Compound & Symmetry & Case & Method & Remark & Result \\
\hline
TaBS & R-3m & - & r²SCAN & - & computed band gap 0.0 eV \\
WC-type ZrS & P$\bar{6}$m2, #187 & - & HISS & without LO-TO splitting & highest zone-center phonon frequency 341 cm⁻¹ \\
IrSi$_2$ & P$\bar{6}$2m, #189 & with the lattice vectors of IrGa$_2$ & optB88-vdW & - & density of states within about 0.2 eV of the Fermi level 0.601 states/eV per atom \\
VBiO$_5$ & C2/c, #15 & +1.5% (001) biaxial strain, out-of-plane dimension fixed & GGA-PBEsol & doubtful & static dielectric constant 15 \\
Ba2MgAu & P4/mmm & - & PET-MAD-S 1.6 (machine-learned potential) & without LO-TO splitting & highest zone-center phonon frequency 152 cm⁻¹ \\
BaAgSi$_2$P$_3$ & P2$_1$/m, #11 & - & MACE-MPA-0 (machine-learned potential) & without LO-TO splitting & highest zone-center phonon frequency 394 cm⁻¹ \\
ScIn3GaN5 & R3m & - & DFT-LDA & - & mean electron effective mass 0.10 electron masses \\
FrCsPb$_2$F$_6$ & Fm$\bar{3}$m, #225 & under biaxial strain of -1.6% in the (111) plane & TASK & - & computed smallest direct gap 4.657 eV \\